DFT results

| Formula | System | Functional | Remark | Result |
|---|---|---|---|---|
| amorphous AlOF | ligand transfer F* + Zn(CH3)2 → CH3* + ZnF(CH3), which hands CH3 to a top Al atom (originally bonded to 4 F and 2 O), 1.39 nm² cell | r2SCAN+rVV10 | not checked against measurements; one site of one small amorphous model; the starting site has a lower form | most strongly bound state energy found, relative to the isolated reactants -1.01 eV; reaction energy from the strongest-bound state located to the separated products 2.19 eV |
| am-SiO2 with 4.1 F per nm² of surface | ligand transfer F* + Al(C2H5)3 → C2H5* + AlF(C2H5)2, which hands C2H5 to a top Si atom (originally bonded to 3 O and 1 F), 1.45 nm² slab cell | rev-vdW-DF2//r2SCAN+rVV10 | not checked against measurements; one patch of a glass that a learned potential made; the surface is metastable, as it has a lower form | most strongly bound state energy found, relative to the isolated reactants -1.70 eV; reaction energy from the strongest-bound state located to the separated products 0.85 eV |
| (010) surface of fluorinated β-Ga2O3, 11.6 F atoms/nm² | ligand transfer F* + AlCl(CH3)2 → CH3* + AlFCl(CH3), which hands CH3 to a top Ga atom (originally bonded to 3 F and 2 O; already with 1 CH3 in place of as many F), 1.37 nm² slab cell | r2SCAN+rVV10 | not checked against measurements; the surface is metastable, as it has a lower form | most strongly bound state energy found, relative to the isolated reactants -3.52 eV |
| fluorinated α-Al2O3(0001) with 10.2×10¹⁴ F/cm² | ligand transfer F* + Hhfac → hfac* + HF, which hands hfac to a top Al atom (originally bonded to 2 O and 2 F), 1.37 nm² slab cell | HSE06-D3(BJ)//r2SCAN+rVV10 | not checked against measurements; the starting site has a lower form | most strongly bound state energy found, relative to the isolated reactants -1.28 eV; reaction energy from the strongest-bound state located to the separated products 0.66 eV |